First-principles data

Crystal & Symmetry & Case & Method & Result \\
\hline
Ga3AlO6 & Cm, #8 & at 2 GPa & SevenNet-0 (machine-learned potential) & V/N 10.5 Å3/atom \\
CuP2SbSe6 & P-31c & -0.8% biaxial strain in the (11-20) plane & PBE+D3(BJ) & CBM effective mass 0.13 m_e \\